First-principles data

## trigonal MgBeZnTe₃ (P3m1), neutral vacancy on the tellurium sublattice (next to 3 Be and 1 Zn), 24-atom simulation cell, with respect to the elemental phases
rSCAN results
remark: doubtful: it includes the strain energy of another functional's geometry
defect formation energy: 3.6 eV